DFT results

According to DFT (PBEsol), Sc2SeP (R-3m) has a mean density of states in a window of roughly ±0.2 eV centred on EF of 0.383 states/eV per atom, a mean Fermi velocity ⟨vF⟩ of 5.690 10⁵ m/s, a Voigt–Reuss–Hill shear modulus of 63.53 GPa, an E_VRH of 156.1 GPa, a second-order elastic constant C11 of 177.5 GPa and a second-order elastic constant C12 of 48.14 GPa.

According to r2SCAN meta-GGA, TiMoCN (Pmm2) has a mean density of states in a window of roughly ±0.2 eV centred on EF of 0.629 states/eV per atom, a mean Fermi velocity ⟨vF⟩ of 2.525 10⁵ m/s, a polarization-averaged intraband plasma energy of 3.682 eV and a mean ρ0 × λ over crystal directions of 11.35 10⁻¹⁶ Ω m².

At the HSE06 hybrid DFT level, hexagonal TiWGe (P-62m) shows a mean density of states in a window of roughly ±0.2 eV centred on EF of 0.495 states/eV per atom.

At the HISS level, La2PtSe (R-3m) shows a mean density of states in a window of roughly ±0.2 eV centred on EF of 0.484 states/eV per atom and a mean Fermi velocity ⟨vF⟩ of 2.830 10⁵ m/s.

According to r2SCAN meta-GGA, orthorhombic TaRu (Pmmn) (using the MoRu cell parameters) has a mean density of states in a window of roughly ±0.2 eV centred on EF of 1.111 states/eV per atom and a mean Fermi velocity ⟨vF⟩ of 3.902 10⁵ m/s.

According to v2-sregTM, orthorhombic CdSn₃O₄ (Amm2) (+2% biaxial strain parallel to (001), zero out-of-plane strain) has a mean density of states in a window of roughly ±0.2 eV centred on EF of 0.041 states/eV per atom.

According to DFT (PBEsol), hexagonal CrRh₂ (P6₃/mmc) has a mean density of states in a window of roughly ±0.2 eV centred on EF of 0.795 states/eV per atom.

According to optB88-vdW, tetragonal Si₅C (I-4m2) (using the Ge₅C cell parameters) has a mean density of states in a window of roughly ±0.2 eV centred on EF of 0.027 states/eV per atom.